Computed values

formula & system & method & remark & result \\
\hline
initially bare cubic TaN(100), then modified (N replaced by 3 Cl: 1.3 per nm²) & recoil ejection of Cl from the surface, individual trajectory of chlorine recoiling perpendicularly outward from the very top of the slab, initial kinetic energy 4.697 eV, 1 Cl–Ta bond to the surface, 0 K, 0.77 nm² cell & r2SCAN molecular dynamics & the fragment may still share charge with the slab where its flight was stopped & magnetic moment from the spin density inside the Cl's atomic spheres at a simulation time of 10.39 fs 0.00 μB; magnetic moment from the spin density inside the Cl's atomic spheres at a simulation time of 23.03 fs 0.01 μB; magnetic moment from the spin density inside the Cl's atomic spheres at a simulation time of 38.27 fs 0.05 μB; magnetic moment from the spin density inside the Cl's atomic spheres at a simulation time of 55.11 fs 0.22 μB; magnetic moment from the spin density inside the Cl's atomic spheres at a simulation time of 71.95 fs 0.31 μB \\
α-Al$_2$O$_3$(0001) slab with O exchanged for 2 Cl at a density of 2.9 per nm², starting from the clean surface & recoil ejection of Cl from the surface, T = 0 K, cell area A = 1.37 nm², E$_{recoil}$ = 7.816 eV, outward and ⊥ surface, Cl bound to 2 substrate Al atoms, height −0.24 Å relative to the topmost atom, single trajectory & r2SCAN molecular dynamics & the fragment may still share charge with the slab where its flight was stopped & magnetic moment from the spin density inside the Cl's atomic spheres at a simulation time of 8.36 fs 0.00 μB; magnetic moment from the spin density inside the Cl's atomic spheres at a simulation time of 17.72 fs 0.00 μB; magnetic moment from the spin density inside the Cl's atomic spheres at a simulation time of 26.6 fs 0.00 μB; magnetic moment from the spin density inside the Cl's atomic spheres at a simulation time of 38.8 fs 0.00 μB; magnetic moment from the spin density inside the Cl's atomic spheres at a simulation time of 52.81 fs 0.22 μB; magnetic moment from the spin density inside the Cl's atomic spheres at a simulation time of 65.7 fs 0.20 μB \\